Simulation summary

Formula & Case & Theory & Remark & E_seg (vs. film center, negative = favorable) [eV per Y] \\
\hline
a free-standing (111) film of 6 cation layers cut from polar orthorhombic (Pca21) HfO2 & polar axis c, 1×2 cell, with 2 × (OH⁻ added on the positive face and H⁺ added on the negative face), doped with 2 Y for Hf and 1 O vacancy per 90 Å² cell, dopants in the outermost cation layer at the polarization's negative face & one-shot HSE06 on r2SCAN+rVV10 orbitals and geometries & the same calculation in r2SCAN+rVV10 missed its lab check & -1.266 \\
free-standing TiO₂(110) thin film (rutile, P42/mnm, 6 cation layers) & p(2×1), clean surfaces, 1 Y on Ti sites plus 1 H interstitial per 38 Å², dopants one cation layer below the surface & r2SCAN on r2SCAN+rVV10 geometries & the same calculation in r2SCAN+rVV10 missed its lab check & -0.198 \\